{"formula": "Mg2InPN4", "sg": "Pmn21, No. 31", "xc": "Boltzmann equation in r2SCAN", "ratio of coherence conductivity κc to total lattice thermal conductivity κL at 300 K (BTE with the r2SCAN functional) [%]": 0.59, "highest-to-lowest directional ratio of lattice thermal conductivity κl at 300 K obtained by solving the BTE with r2SCAN force constants": 1.32, "κ_lat along the lowest-conductivity axis (T = 300 K, BTE, r²SCAN) [W/m·K]": 25.26, "average frequency-normalised phonon linewidth at 300 K (Boltzmann transport, r2SCAN) [%]": 0.57, "average κL (r2SCAN, 300 K) [W/m·K]": 30.2}
{"formula": "Hf3PtC", "sg": "Cmcm, No. 63", "xc": "Boltzmann equation in r2SCAN", "ratio of coherence conductivity κc to total lattice thermal conductivity κL at 300 K (BTE with the r2SCAN functional) [%]": 1.43, "average frequency-normalised phonon linewidth at 300 K (Boltzmann transport, r2SCAN) [%]": 0.55}
{"formula": "ZnSnSbAs", "sg": "Cc, No. 9", "xc": "Boltzmann equation in r2SCAN+rVV10", "ratio of coherence conductivity κc to total lattice thermal conductivity κL at 300 K (BTE with the r2SCAN functional) [%]": 0.81, "highest-to-lowest directional ratio of lattice thermal conductivity κl at 300 K obtained by solving the BTE with r2SCAN force constants": 1.11, "κ_lat along the lowest-conductivity axis (T = 300 K, BTE, r²SCAN) [W/m·K]": 11.43, "average frequency-normalised phonon linewidth at 300 K (Boltzmann transport, r2SCAN) [%]": 1.03, "average lattice thermal conductivity at 300 K (r2SCAN+rVV10) [W/m·K]": 12.0}
{"formula": "Cu2GeTe2S", "sg": "Imm2, No. 44", "xc": "Boltzmann equation in r2SCAN+rVV10", "ratio of coherence conductivity κc to total lattice thermal conductivity κL at 300 K (BTE with the r2SCAN functional) [%]": 2.59, "average frequency-normalised phonon linewidth at 300 K (Boltzmann transport, r2SCAN) [%]": 3.44}
{"formula": "zircon GdVO4", "xc": "Boltzmann equation in r2SCAN", "ratio of coherence conductivity κc to total lattice thermal conductivity κL at 300 K (BTE with the r2SCAN functional) [%]": 4.00, "average frequency-normalised phonon linewidth at 300 K (Boltzmann transport, r2SCAN) [%]": 2.00}
{"formula": "Rb3FeO3", "sg": "C2/m", "xc": "Boltzmann equation in r2SCAN", "ratio of coherence conductivity κc to total lattice thermal conductivity κL at 300 K (BTE with the r2SCAN functional) [%]": 27.55, "average frequency-normalised phonon broadening at 300 K at the r2SCAN level [%]": 6.4}
{"formula": "ZnGaAsTe", "sg": "R3m, No. 160", "xc": "Boltzmann equation in r2SCAN+rVV10", "ratio of coherence conductivity κc to total lattice thermal conductivity κL at 300 K (BTE with the r2SCAN functional) [%]": 0.39, "highest-to-lowest directional ratio of lattice thermal conductivity κl at 300 K obtained by solving the BTE with r2SCAN force constants": 1.23, "κ_lat along the lowest-conductivity axis (T = 300 K, BTE, r²SCAN) [W/m·K]": 14.62, "average frequency-normalised phonon linewidth at 300 K (Boltzmann transport, r2SCAN) [%]": 0.81, "average lattice thermal conductivity at 300 K (r2SCAN+rVV10) [W/m·K]": 16.89}
{"formula": "GaSiTe", "sg": "R-3m, No. 166", "xc": "Boltzmann equation in r2SCAN+rVV10", "ratio of coherence conductivity κc to total lattice thermal conductivity κL at 300 K (BTE with the r2SCAN functional) [%]": 0.17, "ratio of the largest to the smallest principal lattice thermal conductivity at 300 K in r2SCAN with van der Waals interactions": 14.0, "vdW-corrected r2SCAN phonon thermal conductivity κph in the direction of poorest heat conduction at 300 K [W/m·K]": 2.40, "r2SCAN+vdW average phonon linewidth-to-frequency ratio at 300 K [%]": 0.4, "average lattice thermal conductivity at 300 K from the Boltzmann transport equation with r2SCAN [W/m·K]": 23.24}
{"formula": "cubic spinel CdIn2O4", "xc": "Boltzmann equation in r2SCAN", "ratio of coherence conductivity κc to total lattice thermal conductivity κL at 300 K (BTE with the r2SCAN functional) [%]": 3.18, "highest-to-lowest directional ratio of lattice thermal conductivity κl at 300 K obtained by solving the BTE with r2SCAN force constants": 1.00, "κ_lat along the lowest-conductivity axis (T = 300 K, BTE, r²SCAN) [W/m·K]": 16.59, "average frequency-normalised phonon broadening at 300 K at the r2SCAN level [%]": 1.4, "average κL (r2SCAN, 300 K) [W/m·K]": 16.59}
{"formula": "Ba3Lu4O9", "sg": "R3", "xc": "Boltzmann equation in r2SCAN", "ratio of coherence conductivity κc to total lattice thermal conductivity κL at 300 K (BTE with the r2SCAN functional) [%]": 33.15, "highest-to-lowest directional ratio of lattice thermal conductivity κl at 300 K obtained by solving the BTE with r2SCAN force constants": 1.08, "κ_lat along the lowest-conductivity axis (T = 300 K, BTE, r²SCAN) [W/m·K]": 1.51, "average frequency-normalised phonon linewidth at 300 K (Boltzmann transport, r2SCAN) [%]": 5.85, "average κL (r2SCAN, 300 K) [W/m·K]": 1.55}
{"formula": "RbGeIO6", "sg": "P312", "xc": "Boltzmann equation in r2SCAN", "ratio of coherence conductivity κc to total lattice thermal conductivity κL at 300 K (BTE with the r2SCAN functional) [%]": 2.05, "highest-to-lowest directional ratio of lattice thermal conductivity κl at 300 K obtained by solving the BTE with r2SCAN force constants": 6.15, "κ_lat along the lowest-conductivity axis (T = 300 K, BTE, r²SCAN) [W/m·K]": 1.39, "average frequency-normalised phonon linewidth at 300 K (Boltzmann transport, r2SCAN) [%]": 1.27, "average lattice thermal conductivity at 300 K from the Boltzmann transport equation with r2SCAN [W/m·K]": 6.14, "average lattice thermal conductivity at 300 K for a grain size of 20 nm (r2SCAN) [W/m·K]": 3.16}
{"formula": "Y3BiO7", "sg": "Cmcm", "xc": "Boltzmann equation in r2SCAN", "ratio of coherence conductivity κc to total lattice thermal conductivity κL at 300 K (BTE with the r2SCAN functional) [%]": 19.56, "highest-to-lowest directional ratio of lattice thermal conductivity κl at 300 K obtained by solving the BTE with r2SCAN force constants": 1.38, "r2SCAN phonon thermal conductivity κph in the direction of poorest heat conduction at 300 K [W/m·K]": 2.45, "average frequency-normalised phonon linewidth at 300 K (Boltzmann transport, r2SCAN) [%]": 5.87, "average lattice thermal conductivity at 300 K from the Boltzmann transport equation with r2SCAN [W/m·K]": 2.81}